Calculated properties

Within HISS, F added to a threefold-coordinated C atom (bonded to three Si) near the 4H-SiC(11-20)–SiO2 interface (0.9 Å deep in the 4H-SiC, measured from interface 1) (remark: one site in one model; shallow levels aren't counted; a lower structure may be missing) is found to have a charge state of lowest formation energy for EF from Ev to Ec of 4H-SiC of 0.00 e.